Simulation summary

Compound	Symmetry	Case	Method	Remark	Result
Mo	Im-3m, No. 229	substitutional Si on the Mo site at an edge dislocation with a ⟨100⟩ Burgers vector, b = ⟨100⟩, line direction ⟨011⟩, slip plane (011), defect spacing of 8.9 Å along the line	r2SCAN on PBEsol geometries	this method missed its lab check in other metals	dislocation binding energy Eb (Eb > 0 means attraction) 1.88 eV
Ta	Im-3m	interstitial C at the 1/2⟨111⟩ edge dislocation, Burgers vector 1/2⟨111⟩, line along ⟨112⟩, glide plane (110), one defect per 8.0 Å of line	PBEsol	the same calculation in r2SCAN missed its lab check	dislocation binding energy Eb (Eb > 0 means attraction) 0.53 eV
Rh	Fm-3m, No. 225	substitutional Nb (Rh site) at the 1/2⟨110⟩ dislocation of edge character, b = 1/2⟨110⟩, ξ ∥ ⟨112⟩, (111) glide plane, defect repeated periodically every 9.3 Å along the line	PBEsol	the same calculation in r2SCAN missed its lab check in other metals	dislocation binding energy Eb (Eb > 0 means attraction) 0.47 eV
SiC	F-43m, No. 216	O_C at the Si core of the 30° Shockley partial dislocation, Burgers vector 1/6⟨112⟩, line along ⟨110⟩, glide plane (111), core structure: glide set, with its core atoms paired along the line, one defect per 12.3 Å of line	HSE06 on r2SCAN geometries	the same calculation in r2SCAN missed its lab check in Si	defect–dislocation binding energy at EF = EV + 0.77 eV, positive for attraction 0.42 eV; defect–dislocation binding energy at EF = EV + 2.23 eV, positive for attraction 1.27 eV
GaAs	F-43m	As on Ga's site at the Ga core of the Frank partial of vacancy type, Burgers vector 1/3⟨111⟩, line along ⟨110⟩, fault plane (111), lowest core structure found, one defect per 16.0 Å of line	dielectric-dependent r2SCAN hybrid on r2SCAN geometries	the same calculation in r2SCAN missed its lab check in Si	binding energy to the dislocation (positive = attractive) for a mid-gap Fermi level, charge state 0 at the core and +1 in the bulk 2.01 eV
Si	Fd-3m	interstitial K at the 90° Shockley partial, Burgers vector 1/6⟨112⟩, line along ⟨110⟩, glide plane (111), core structure: glide set, with the double-period reconstruction, one defect per 15.4 Å of line	dielectric-dependent r2SCAN hybrid on r2SCAN geometries	the same calculation in r2SCAN missed its lab check	segregation energy to the dislocation for charge state +1, sign chosen so that positive means attraction 2.88 eV
Cu	Fm-3m, No. 225	B interstitial at the 60° 1/2⟨110⟩ dislocation, b = 1/2⟨110⟩, ξ ∥ ⟨110⟩, (111) glide plane, defect repeated periodically every 7.6 Å along the line	RPBE on PBEsol geometries	the same calculation in r2SCAN missed its lab check	dislocation binding energy Eb (Eb > 0 means attraction) 0.59 eV
W	Im-3m, No. 229	substitutional Ti on the W site at the 1/2⟨111⟩ screw dislocation, b = 1/2⟨111⟩, line direction ⟨111⟩, defect spacing of 8.2 Å along the line	RPBE on PBEsol geometries	the same calculation in r2SCAN missed its lab check; only the best place tried, as it's hardly bound or is repelled	dislocation binding energy Eb (Eb > 0 means attraction) 0.01 eV
gallium nitride GaN	P63mc, No. 186	H substituting for N at a c-type threading screw dislocation (TSD), screw dislocation, b = [0001], line parallel to b, lowest-energy core configuration found, 1 defect per 10.4 Å of dislocation length	r2SCAN	this method missed its lab check in Si	defect–dislocation binding energy at EF = EV + 1.02 eV, positive for attraction 4.36 eV; defect–dislocation binding energy at EF = EV + 2.25 eV, positive for attraction 5.55 eV
gallium phosphide GaP	F-43m, No. 216	oxygen interstitial at the P-core Lomer edge dislocation, Burgers vector 1/2⟨110⟩, line along ⟨110⟩, glide plane (001), core structure: 5/7 ring, one defect per 15.4 Å of line	HSE06 on r2SCAN geometries	the same calculation in r2SCAN missed its lab check in Si; the crystal between the cell's cores is strongly sheared	segregation energy to the dislocation for charge state 0, sign chosen so that positive means attraction 1.37 eV; segregation energy to the dislocation for charge state -2, sign chosen so that positive means attraction 2.94 eV
Al	Fm-3m, No. 225	substitutional Co (Al site) at the 1/2⟨110⟩ dislocation of 60° character, b = 1/2⟨110⟩, ξ ∥ ⟨110⟩, (111) glide plane, defect repeated periodically every 8.5 Å along the line	PBEsol	the same calculation in r2SCAN missed its lab check	dislocation binding energy Eb (Eb > 0 means attraction) 0.40 eV
Ge	Fd-3m, No. 227	substitutional P on the Ge site at a perfect screw dislocation, Burgers vector 1/2⟨110⟩, line along ⟨110⟩, core structure: glide set, reconstructed with a double period, one defect per 16.1 Å of line	HSE06 on r2SCAN geometries	the same calculation in r2SCAN missed its lab check in Si; the clean core has a lower form, which was corrected for; an electronic state is unsure	segregation energy to the dislocation for charge state +1, sign chosen so that positive means attraction 0.19 eV
indium phosphide InP	F-43m, No. 216	Si_In substitutional defect at a 90° Shockley partial with In core, Burgers vector 1/6⟨112⟩, line along ⟨110⟩, glide plane (111), core structure: glide set, with the double-period reconstruction, one defect per 16.7 Å of line	HSE06 on r2SCAN geometries	the same calculation in r2SCAN missed its lab check in Si; includes the potential of a charged line, which depends on the cell	segregation energy to the dislocation for charge state +1, sign chosen so that positive means attraction 0.72 eV
Ru	P63/mmc, No. 194	Ru-site Nb at an ⟨a⟩ edge dislocation of the prismatic slip system, b = 1/3⟨11-20⟩, line direction [0001], slip plane (1-100), one defect per 8.5 Å of dislocation line	PBEsol	the same calculation in r2SCAN missed its lab check in other metals	dislocation binding energy Eb (Eb > 0 means attraction) 1.25 eV